Simulation summary

Crystal, Case, Method, Mean length of its Cu-Cu bonds to the surface (before the kick) [Å], Length of its Cl-Cu bond to the surface (before the kick) [Å], Cu-Cl bond length within the group (before the kick) [Å], Total Bader charge of the group (before the kick) [e], Bader charge of the kicked Cu (before the kick) [e], Mean Bader charge of the Cu bonded to it (before the kick) [e]
initially clean Cu(110) with 1.4 Cl atoms added per nm², "recoil ejection of CuCl from the surface, kick along the outward normal to the group CuCl as a whole with ligands that it shared with its neighbours, which has 7 Cu-Cu and 1 Cl-Cu bonds to the surface and whose Cu lies 1.83 Å below the highest atom, 0.72 nm² cell at 0 K", DFT (r2SCAN), 2.53, 2.24, 2.24, -0.36, 0.20, 0.03